First-principles data

[PET-OMAD-S (machine-learned potential)] WMoS2SeTe (space group P3m1), neutral Mo vacancy (next to 6 Te), 36-atom cell, from the pure elements (remark: doubtful: it includes the strain energy of another functional's geometry): defect formation enthalpy ΔHf = 2.03 eV
[r2SCAN] Au1 Ca2 Pt1 (space group Amm2), palladium at the platinum position, site fraction 1/6: DOS within ~0.4 eV of EF = 0.365 states/eV per atom
[PBEsol] Ge2 Ni1 Sr2 (space group C2/m), (010)-oriented surface, 8.6 Å thin film: DOS within ~0.2 eV of EF = 0.576 states/eV per atom
[PET-OMAD-S (machine-learned potential)] Bi1 In1 Mg1 (space group F-43m), (110)-oriented surface, 12.4 Å thin film: surface energy per unit area = 0.46 J/m^2
[DD-PBE0] Cs2GeF2Cl4 (space group I4/mmm), Ga substituting for Ge, 1 in 4 (remark: doubtful: the k-mesh, or the interpolation on it, may be too coarse): calculated widest DOS gap near the Fermi level EF = 4.909 eV
[LDA] As1 Fe1 K1 (space group P4/nmm), (100)-oriented surface, 9.6 Å thin film: net magnetization = 0.44 μB per atom
[GW (G0W0@PBEsol)] gallium(II) sulfide (space group Cmcm): calculated energy gap = 2.24 eV; vs experiment: GaS (P63/mmc): band gap 2.4 eV (approximate)
[AM05] Ca1 O2 Zn1 (space group Pnma), silver at the calcium position, site fraction 1/8 (remark: doubtful: it includes the strain energy of another functional's geometry): substitution energy E_sub = 6.87 eV
[PET-OMat-S (machine-learned potential)] ZnSnBi2 (space group I-42d), (110) surface, 9.1 Å film: surface energy per unit area = 0.31 J/m^2
[HSE06] O1 Sn2 Ti6 (space group Fm-3m), (111)-oriented surface, 14.3 Å thin film (remark: doubtful: it includes the strain energy of another functional's geometry): surface energy per unit area = 1.64 J/m^2
[PET-OMAD-S (machine-learned potential)] Au1 Sb1 Sn1 (space group Pbca): lowest optical phonon frequency at Γ (imaginary shown as negative) = 25.52 cm-1
[r²SCAN+D3(BJ)-ATM] O1 Se1 Te1 (space group P21/m), phosphorus at the selenium position, site fraction 1/8: calculated widest DOS gap near the Fermi level EF = 0.691 eV, calculated ε(lowest unoccupied) − ε(highest occupied) = 0.583 eV